Q: What does a mean-field microkinetic model on RPBE//rev-vdW-DF2 (worse than guessing on published processes) give for thermal atomic layer deposition of rhodium on Rh(111) with rhodium acetylacetonate (Rh(acac)3) followed by O2 and then H2 (doses: 10 Pa for 2 s then 100 Pa for 10 s then 100 Pa for 10 s, with 5 s purges, acac: acetylacetonate) (remark: this model missed its lab check; the model has no sink for the precursor's carbon, so any that stays limits growth; no growth of Rh; that may be false, as this functional puts deposition too far uphill)?
A: The net Rh loading per cycle at T = 100 °C is 0.00 atoms/nm², the net Rh loading per cycle at T = 200 °C is 0.00 atoms/nm² and the net Rh loading per cycle at T = 300 °C is 0.00 atoms/nm².